Calculated properties

With scalar-relativistic Hartree-Fock, we obtain for a single gas-phase pair of neutral Zr and Tl atoms (lowest state found, E(AB) − E(A) − E(B)) (remark: not checked against measurements) a pair potential V(r) at r = 0.8 Å of 730.5 eV, a pair potential V(r) at r = 0.9 Å of 448.2 eV and a pair potential V(r) at r = 1 Å of 283.1 eV. Calculations on an isolated pair of neutral Mn and Cs atoms (lowest electronic state found, relative to the separate atoms) with scalar-relativistic MP2 (remark: not checked against measurements) yield a pair potential V(r) at r = 0.4 Å of 4049.8 eV, a pair potential V(r) at r = 0.45 Å of 2906.4 eV, a pair potential V(r) at r = 0.5 Å of 2084.8 eV, a pair potential V(r) at r = 0.6 Å of 1125.1 eV, a pair potential V(r) at r = 0.7 Å of 660.0 eV and a pair potential V(r) at r = 0.8 Å of 412.4 eV. Calculations on a single gas-phase pair of neutral O and Se atoms (lowest state found, E(AB) − E(A) − E(B)) with scalar-relativistic Hartree-Fock (remark: not checked against measurements) yield a pair potential V(r) at r = 0.45 Å of 767.1 eV, a pair potential V(r) at r = 0.5 Å of 563.8 eV, a pair potential V(r) at r = 0.6 Å of 324.9 eV, a pair potential V(r) at r = 0.7 Å of 197.7 eV, a pair potential V(r) at r = 0.8 Å of 117.9 eV and a pair potential V(r) at r = 0.9 Å of 67.51 eV. With scalar-relativistic CCSD(T), we obtain for a single gas-phase pair of neutral O and Ga atoms (lowest state found, E(AB) − E(A) − E(B)) (remark: not checked against measurements) a pair potential V(r) at r = 0.125 Å of 11731.0 eV, a pair potential V(r) at r = 0.15 Å of 8436.9 eV, a pair potential V(r) at r = 0.2 Å of 4790.1 eV, a pair potential V(r) at r = 0.25 Å of 3011.7 eV, a pair potential V(r) at r = 0.35 Å of 1391.0 eV and a pair potential V(r) at r = 0.4 Å of 955.3 eV. Calculations on a single gas-phase pair of neutral Se and Hf atoms (lowest state found, E(AB) − E(A) − E(B)) with scalar-relativistic LDA (remark: not checked against measurements; lacks spin-orbit coupling, which matters here) yield a pair potential V(r) at r = 1 Å of 187.8 eV, a pair potential V(r) at r = 1.1 Å of 118.4 eV, a pair potential V(r) at r = 1.2 Å of 75.28 eV, a pair potential V(r) at r = 1.3 Å of 48.26 eV, a pair potential V(r) at r = 1.4 Å of 29.85 eV and a pair potential V(r) at r = 1.5 Å of 16.91 eV. With scalar-relativistic ωB97M-V, we obtain for a single gas-phase pair of neutral Zr and Ba atoms (lowest state found, E(AB) − E(A) − E(B)) (remark: not checked against measurements) a pair potential V(r) at r = 0.8 Å of 638.8 eV, a pair potential V(r) at r = 0.9 Å of 412.1 eV, a pair potential V(r) at r = 1 Å of 275.1 eV, a pair potential V(r) at r = 1.1 Å of 186.5 eV, a pair potential V(r) at r = 1.2 Å of 127.0 eV and a pair potential V(r) at r = 1.3 Å of 87.38 eV. Calculations on a single gas-phase pair of neutral Cu and In atoms (lowest state found, E(AB) − E(A) − E(B)) with scalar-relativistic PBE0 (remark: not checked against measurements) yield a pair potential V(r) at r = 0.3 Å of 8847.7 eV, a pair potential V(r) at r = 0.35 Å of 5938.2 eV, a pair potential V(r) at r = 0.4 Å of 4140.0 eV, a pair potential V(r) at r = 0.45 Å of 2986.6 eV, a pair potential V(r) at r = 0.5 Å of 2136.1 eV and a pair potential V(r) at r = 0.6 Å of 1129.6 eV. Calculations on a single gas-phase pair of neutral Hf and W atoms (lowest state found, E(AB) − E(A) − E(B)) with scalar-relativistic PBE0 (remark: not checked against measurements) yield a pair potential V(r) at r = 0.9 Å of 434.9 eV and a pair potential V(r) at r = 1 Å of 255.7 eV.